We ran PBEsol on CGeSi<sub>2</sub> (space group C2/m) and found that its ΔH<sub>f</sub> is 0.39 eV per atom.
When SrPt2Si (space group P6222) is calculated with PET-OMAD-S (machine-learned potential), the ΔH<sub>f</sub> is -0.98 eV per atom.